First-principles data

Formula & Case & Functional & Remark & Log10 of the uptake rate on W(110) over that on Si3N4 (150 °C) & Log10 of the uptake rate on W(110) over that on Si3N4 (250 °C) & Log10 of the uptake rate on W(110) over that on Si3N4 (350 °C) \\
\hline
bare W(110) versus amorphous Si3N4 with 4.3 NH2 and 4.3 NH per nm² & initial uptake of (cyclopentadienyl)trimethoxohafnium after the inhibitor acetylacetone (enol) (100 Pa; a full layer wherever it stays), precursor at 10 Pa & transition-state theory on r2SCAN+rVV10 (no better than guessing on published processes) & this method missed its lab check on sticking probabilities; first steps on ideal surfaces, not a film's selectivity; one patch of a glass that a learned potential made; the slab has a lower form; this approach missed its lab check on selectivity; uptake on W(110) is rough & -14.5 & -12.7 & -11.1 \\